ordered Sn0.75Ge0.25O2 (Immm)
functional: optB88-vdW
energy of mixing from GeO2 and SnO2 in the P42/mnm structure: 32.59 meV/atom